Calculated properties

bare Cu(111) slab, C atom (bonded to 3 H and Al) of intact adsorbed AlMe, adsorbed at an areal density of 1.14/nm² | r2SCAN on r2SCAN+rVV10 geometries | Bader charge of C (ground state): -0.73 e
wurtzite aluminum nitride (space group P63mc, hexagonal), substitutional S impurity at the N site next to a substitutional Zn impurity at the Al site, global-minimum configuration found for each charge state | r²SCAN (remark: not checked against measurements) | lowest principal value of the elastic dipole (positive if it expands the crystal) (charge 0): 18.3 eV | middle principal value of the elastic dipole (positive if it expands the crystal) (charge 0): 19.8 eV | highest principal value of the elastic dipole (positive if it expands the crystal) (charge 0): 19.9 eV
slab of Si0.5Ge0.5(100) with OH and H bonded to the Si and Ge atoms of each dimer, respectively, on alternating sides of the row, etch step (*Ge)2(*GeH)Si(OH) + HF(g) + HF(g) → (*Ge)2SiF(OH) + *GeH2 + HF(g) (HF breaking the Si-Ge dimer bond, with a second HF as the proton's relay), fourfold-coordinated Si, initially 1.66 Å from O and 2.39/2.39/2.46 Å from its Ge neighbors, 2.46 Å bond dissociates, 1.22 nm² simulation cell | transition-state theory on HSE06-D3(BJ)//r2SCAN+rVV10 (remark: r2SCAN+rVV10 missed its lab check on barriers; a higher saddle may lie on the way; one random arrangement of the alloy) | log10 of the rate constant of crossing the barrier in s⁻¹ (from the adsorbed state, 25 °C): -14.0 | log10 of the rate constant of crossing the barrier in s⁻¹ (from the adsorbed state, 250 °C): -2.6 | log10 of the rate constant of crossing the barrier in s⁻¹ (from the adsorbed state, 600 °C): 3.6
a-InGaZnO (In:Ga:Zn = 2:3:1), O atom (bonded to 2 In and 1 Ga; 2.55 Å from the defect) at an O vacancy (charge 0; the missing O was bonded to 3 In and 1 Ga; nearest metals In at 1.7 Å, In at 2.3 Å, Ga at 2.5 Å, Ga at 2.8 Å and In at 2.8 Å) | LAK on r2SCAN geometries (remark: such values missed their lab check; a learned potential made the glass) | quadrupole coupling C_Q of ¹⁷O: 4.25 MHz
lithium interstitial in amorphous Ru80P20, starting positions at the largest voids, after relaxation, mean over sites | PBEsol on r2SCAN geometries (remark: not checked against measurements; a learned potential made the glass) | solution energy (against bulk Li): -0.08 eV | solution energy at the easiest hop's saddle (against bulk Li): 1.27 eV
reactant complex (RC) of the protolysis W(CH3O)2Cl3(g) + CH3OH(g) → W(CH3O)3Cl2(g) + HCl(g), multiplicity: doublet | ωB97X-D3(BJ) | entropy at 298 K and 1 bar relative to the separated reactants: -171.2 J/(mol K) | total Hirshfeld charge on the first reactant's atoms: -0.24 e | net spin population on the first reactant's atoms: 0.98
perovskite BaTiO3 with 1 Ba replaced by Cd in a supercell of 8 formula units, stress-free, space group Amm2, pseudocubic axes a ≤ b ≤ c | LDA (remark: the same calculation in PBEsol on the r2SCAN+rVV10 structure missed its lab check; functionals give different space groups; one mode may be slightly unstable) | optical permittivity along a: 6.60 | optical permittivity along b: 6.17 | optical permittivity along c: 6.17
amorphous indium gallium oxide with an atomic In:Ga ratio of 1:5, O atom (bonded to 3 Ga; 2.68 Å from the defect) at interstitial H (charge -1; as a hydroxyl; nearest metals Ga at 2.4 Å, Ga at 2.5 Å, Ga at 2.5 Å, Ga at 2.7 Å and Ga at 2.8 Å) | r²SCAN (remark: not checked against measurements; a learned potential made the glass; metals trap two of the electrons, and in HSE06 such forms are almost never as stable as charge +1; without the cell's charged background, about 0.2 eV higher per unit of positive charge; with the core hole its sign may differ) | initial-state O 1s binding-energy shift (relative to its element's mean in the defect-free film): 0.37 eV | initial-state O 1s binding-energy shift (relative to the same atom without the defect): -0.42 eV
the third intermediate in the aqueous cleavage of the Ge-N bond of GeF3-NHGe(OH)3 (a cluster model of the oxidised surface of a nitride of Ge) by water, 3 further explicit waters, in pure water, associative path; at this point: adduct | ωB97M-V/SMD//B3LYP-D4 | Ge-N Wiberg bond order (bond to the leaving group): 0.59 | intrinsic atomic orbital charge on the central Ge: 1.86 e | intrinsic atomic orbital charge on the leaving N: -0.90 e | Ge-O Wiberg bond order (new bond): 0.76
Hf2Si2O5N2 (amorphous), reaction Hf-O + HCl → Hf-Cl + H-O of one molecule with one Hf-O bond, one typical bond, r = 1.97 Å, θ(Hf–O–Hf) = 132°, nearest neighbors of attacked Hf: 4 O and 2 N, of leaving O: 2 Hf | PBE0-D3(BJ) on r2SCAN+rVV10 geometries (remark: a learned potential made the glass; the molecule falls apart with no barrier; the attacked bond doesn't fully break) | calculated gap of the cell at Γ (in the product): 4.99 eV
reaction Ru(PhEt)(chd)* → Ru(cyclo[CH2CHCHCHCHCH])(PhEt)* + H* on Ru(10-15) precovered with 5.9 NH per nm², 1.69 nm² cell, PhEt: ethylbenzene, chd: 1,3-cyclohexadiene | optB88-vdW//rev-vdW-DF2 (remark: the same calculation in rev-vdW-DF2 missed its lab check on clean surfaces' barriers; a bond is so stretched that an adsorbate may be little more than its pieces; the layer rearranges into a higher form than its reference, and a lower one may exist; an adsorbate's ring lies on the surface, and has nearly left its metal; it may split as it lands; the barrier may be far too high, as the path may not begin at the reactant's lowest pose; the search may have missed a lower arrangement of the layer; the barrier may be too low, as DFT didn't follow the whole path) | activation barrier from the adsorbed reactant: 0.75 eV
bare TiN(100) surface, surface Ti atom (bonded to 5 N, and to N of the adsorbate; level with the adsorbate-free surface's top heavy atom) beside intact adsorbed Sn(NMe2)4, adsorbed at an areal density of 0.86/nm² | r2SCAN on r2SCAN+rVV10 geometries (remark: at best metastable, as a reacted form is lower) | Bader charge of Ti (ground state): 1.86 e | Bader charge of Ti (with the core hole, counting its charge): 1.48 e
amorphous indium zinc oxide with an atomic In:Zn ratio of 5:1, In atom (bonded to 5 O and 1 H; to 6 O without the defect; 2.09 Å from the defect) at an O vacancy holding two H (charge +2; as one H on metal and a hydroxyl; the missing O was bonded to 3 In; nearest metals In at 1.9 Å, In at 2.2 Å, In at 2.7 Å, In at 3.1 Å and In at 3.3 Å) | HSE06 on r2SCAN geometries (remark: such values missed their lab check, which had only other elements; a learned potential made the glass; the sign means little, as η is near 1) | quadrupole coupling C_Q of ¹¹⁵In: -119 MHz
P42/nmc-phase Hf0.5Zr0.5O2 whose cation sites are 12.5% Ga and whose O sites are 3.12% vacant, the vacancies compensating the dopant, epitaxial constraint: polar phase (001), biaxial strain -2%, orientation of lowest energy for this phase, 1 SQS, Hf14Zr14Ga4O62 | r2SCAN+rVV10 (remark: this method missed its lab check; the tetragonal cell is distorted, and is tetragonal only on average) | energy relative to the polar Pca21 film: -43.6 meV per formula unit
Si3N4 capped with SiO2, N atom (bonded to 2 Si at 1.62 to 1.65 Å with an angle of 135°; 3.4 Å from the defect's centre; 2.6 Å into the amorphous Si3N4 from the interface) at a Si dangling bond (backed by two N and one O) with As in place of the Si (charge -1; spin moment 1 μB; 0.1 Å into the amorphous Si3N4 from the interface) in a stack | PBEsol ΔSCF on HSE06 geometries (remark: atoms' shifts narrowly missed their lab check; one small model of the interface) | initial-state part of the N 1s shift (relative to the same atom without the defect): -2.18 eV | final-state (screening) part of the N 1s shift (relative to the same atom without the defect): -0.17 eV
wurtzite-phase Al0.86B0.14N (0001) layer between two grounded Nb-terminated NbN (111) contacts, 8 cation planes, zigzag-chain ordering, coherently strained B1 NbN, single domain, planes numbered from the P-tail interface | r2SCAN+rVV10 (remark: not checked against measurements; an electrode reconstructed; an interface reacted) | density of states at the Fermi level in cation plane 7: 0.0023 per eV per cation | density of states at the Fermi level in cation plane 8: 0.020 per eV per cation
amorphous Ga-Zn oxide (Ga:Zn = 2:1), O atom (bonded to 2 Ga and 1 Zn; to 3 Ga without the defect; 2.61 Å from the defect) at an O vacancy with one H 2.5 Å away (charge -1; as H on metal; the missing O was bonded to 2 Ga and 2 Zn; the metals nearest to the vacant site are Zn at 1.6 Å, Ga at 2.1 Å, Ga at 2.2 Å, Zn at 2.4 Å and Ga at 3.6 Å) | r²SCAN (remark: not checked against measurements; a learned potential made the glass; metals trap two of the electrons; without the cell's charged background, about 0.2 eV higher per unit of positive charge; with the core hole its sign may differ) | initial-state O 1s binding-energy shift (relative to its element's mean in the defect-free film): -0.47 eV | initial-state O 1s binding-energy shift (relative to the same atom without the defect): 0.06 eV
tmm adsorbed on Al-terminated NiAl(100), tmm: trimethylenemethane | optB88-vdW//rev-vdW-DF2 (remark: the same calculation in rev-vdW-DF2 missed its lab check) | formation energy (against CH4(g) and H2(g)): 1.63 eV
Al(CH3)2Cl on the (100) surface of rhodium | RPBE//rev-vdW-DF2 (remark: the same calculation in rev-vdW-DF2 missed its lab check; some starts fell apart, so it may be short-lived) | adsorption energy (negative if bound): -0.81 eV | formation energy (against Al(s), CH4(g), HCl(g) and H2(g)): -0.56 eV
a C dangling bond (backed by three Si, a C adatom over a second-layer C) near the interface of SiO2 on the polar faces of 4H-SiC, 0.5 Å into the amorphous SiO2 from interface 1, the Si face, (0001), of 4H-SiC against SiO2, total charge 0, reaction: C• + HF → C-F + H | HSE (remark: one path at one site in one model; the released atom ends up bonded, not free; an end point may not be fully relaxed; the path dips below its start; not checked against measurements) | reaction energy (final less initial state): -0.41 eV
gaseous InMe2Ph, name: dimethyl(phenyl)indium | G0W0@ωB97X-D3(BJ)//ωB97X-D3(BJ) (remark: not checked against measurements) | binding energy of occupied level 2 (counted from the highest, with levels of like energy grouped): 9.1 eV | binding energy of occupied level 3 (counted from the highest, with levels of like energy grouped): 9.4 eV | binding energy of occupied level 4 (counted from the highest, with levels of like energy grouped): 11.9 eV | binding energy of occupied level 5 (counted from the highest, with levels of like energy grouped): 12.3 eV | binding energy of occupied level 6 (counted from the highest, with levels of like energy grouped): 12.4 eV | binding energy of occupied level 7 (counted from the highest, with levels of like energy grouped): 13.7 eV
zinc blende GaN with Be on 16.7% of the cation sites and Si on 16.7% of the cation sites, stress-free, one quasi-random Ga32Be8Si8N48 cell | HSE06 on r2SCAN+rVV10 geometries (remark: this method missed its lab check) | calculated band gap (counting any defect levels): 3.8 eV
α-aluminum oxide (space group R-3c, rhombohedral), substitutional C impurity at the O site next to a substitutional Y impurity at the Al site, charge +3, spin 1/2, about C1 symmetry, nucleus: O with 4 Al at 1.84 to 2.00 Å, 2.57 Å from the atom with the most spin | r2SCAN on HSE06 geometries (remark: in a test radical the isotropic part was over 25% off the all-electron value) | isotropic ¹⁷O hyperfine coupling a: -10.8 MHz | axial ¹⁷O hyperfine coupling b (A∥ = a + 2b): -5.92 MHz
γ-InSe (R3m) with 3.12 at.% of the Se sublattice occupied by As (5.3×10^20 cm^-3), bulk, neutral dopants in a periodic supercell, site with 3 In neighbors below the layer midplane (along z), pristine r2SCAN+rVV10 lattice constants, 3m site symmetry, SOC neglected | r2SCAN on r2SCAN+rVV10 geometries (remark: the same calculation in HSE06 missed its lab check; another form is close in energy, and other methods may prefer it) | calculated change in the band gap (undoped host with as many holes in jellium): 0.017 eV | rise of the absorption edge (undoped host with as many holes in jellium): 0.627 eV | optical effective mass (undoped host with as many holes in jellium): 0.551 m_e | unscreened plasma energy (undoped host with as many holes in jellium): 1.15 eV